| Compound | Symmetry | Case | Functional | Remark | Voronoi spin population of the atom [electrons] |
|---|---|---|---|---|---|
| monoclinic HfO2 | P21/c | Sr on Hf's site next to a vacancy of O, charge +1, spin 1/2, on the O site with 3 Hf at a mean 2.08 Å, about C1 symmetry, nucleus: Hf with 7 O at 2.06 to 2.24 Å, 3.54 Å from the atom with the most spin | PBEsol on HSE06 geometries | this charge is never the stable one | -0.003 |
| 4H-CSi | - | boron dopant on a silicon site complexed with a fluorine dopant on a carbon site, 4H polytype, charge +1, spin 1/2, on the hexagonal site of Si and the quasi-cubic site of C, about C1 symmetry, nucleus: Si with 4 C at 1.88 to 1.89 Å, 2.9 Å from the atom with the most spin | PBEsol on HSE06 geometries | this charge is never the stable one | 0.028 |